Simulation summary

MgNiSn2O6 (R3)
functional: DFT (r2SCAN)
formation energy from the elements: -1.92 eV atom⁻¹

F6KNRb2 (Fm-3m)
functional: r2SCAN+rVV10
calculated band-gap energy: 3.39 eV

CrGe4NiY2 (Amm2)
functional: SevenNet-0 (machine-learned potential)
remark: not the ground state
average volume per atom: 18.7 A^3/atom

TiFe2Cd (P4/mmm)
functional: SevenNet-0 (machine-learned potential)
remark: doubtful: it relaxed to a cell whose proportions differ from the given one's by over 8%; without LO-TO splitting
highest Γ-point phonon frequency: 230 cm-1